Calculated properties

hexagonal CsRbAg2(NO3)2F2 (P-6m2, hexagonal) | r2SCAN | signed distance to the hull of all other phases (positive above): 36 meV per atom